DFT results

α-cristobalite SiO2(101) with 4.9 single silanols per nm², band of the bend of OH bonded to Si (mixed with the Si-O stretch of OH bonded to Si; motion of the slab's own bonds; one mode per cell) at the reacting site before the step O-SiMe3* + SiH2Cl2 → O-SiH2Cl* + SiMe3Cl (earlier: SiMe3(NMe2) binds at O-H and loses NMe2 as HNMe2), 1.6 nm² cell by r²SCAN+rVV10 → band composition (share of the assigned motion) 63 %
bare (110)-oriented Mo, band of the wag of CH2 bonded to C and two Mo (mixed with the wag of CH2 bonded to C and three Mo; one mode per cell) at the reacting site after the step Et* → CH2=CH2* + H* (earlier: Et is adsorbed alone), 1.1 nm² cell by r²SCAN+rVV10 (remark: the product may have lower forms) → band composition (share of the assigned motion) 44 %